Simulation summary

compound	case	theory	remark	EB(Hf 4f7/2) − EB(substrate Hf 4f7/2) [eV]	initial-state part of BE(Hf 4f7/2) − BE(substrate Hf 4f7/2) [eV]	Hf 4f7/2 XPS shift due to final-state effects, measured from the substrate's own peak [eV]
clean monoclinic HfO2(-111) surface	surface Hf atom (bonded to 6 O, and to N of the adsorbate; 0.8 Å below the adsorbate-free surface's top heavy atom; one of 2 alike) beside intact adsorbed Zr(NMe2)4, coverage = 0.76/nm2	r2SCAN ΔSCF on r2SCAN+rVV10 geometries	its lab check passed, but had no case like this; less sure for a transition metal in a compound	-0.22	-0.21	-0.01